Simulation summary

## w-GaN:Gd with Gd at 4.17% of cation sites, stress-free, one quasi-random Ga46Gd2N48 cell, uniform polarization reversal through the layered hexagonal structure
DFT (r2SCAN) results
remark: the same calculation in r2SCAN+rVV10 missed its lab check; real films switch at far lower fields
E_c,int from the path's maximum slope, forward direction: 37.4 MV/cm
intrinsic coercive field from max. dE/dP along the path, backward switching: 37.5 MV/cm

## polar orthorhombic (Pca21) Hf0.5Zr0.5O2 with Sc on 6.25% of the cation sites and compensating vacancies on 1.56% of the O sites, (001) film at +2% biaxial strain, one quasi-random Hf15Zr15Sc2O63 cell, uniform polarization reversal with the polar and spacer layers swapping roles
DFT-LDA results
remark: the same calculation in r2SCAN+rVV10 missed its lab check; real films switch at far lower fields
E_c,int from the path's maximum slope, forward direction: 29.6 MV/cm
intrinsic coercive field from max. dE/dP along the path, backward switching: 25.5 MV/cm